r2SCAN predicts that K3La(PO4)2 (P21/m, no. 11) has a volume of 14.6 A^3/atom.

r²SCAN+rVV10 gives Mg2ZnS3 (Cc, no. 9) a volume of 21.4 A^3/atom.